Simulation summary

Calculations on orthorhombic Fe1 Hf1 Mo1 in Imma with GGA-PBEsol yield a computed band gap of 0.00 eV.

Calculations on tetragonal Cd3 Mg1 S3 Se1 in P4/mmm with WC yield a computed band gap of 0.00 eV.

Calculations on trigonal Be1 Cd7 S6 Se2 in P3m1 ((11-20) plane strained biaxially by -2%) with LDA yield a computed band gap of 0.49 eV.

With GGA-PBEsol, we obtain for BaOsFeO6 in P-31m a computed band gap of 0.00 eV.

With HSE, we obtain for tetragonal In4 Mn4 Nb3 Ta5 in I4mm (pressurized to 7.5 GPa) a computed band gap of 0.00 eV.

With r²SCAN, we obtain for cubic Cd1 Pd7 in Fm-3m ((110) plane strained biaxially by +1.2%) a computed band gap of 0.00 eV.

Calculations on trigonal Cd3 Hg2 S6 Zn1 in P3m1 with HSEsol yield a computed band gap of 1.21 eV.

Calculations on In4Al2P5As in P3m1 (+1.6% biaxial strain in the (0001) plane) with vdW-DF3-opt2 yield a computed band gap of 0.61 eV.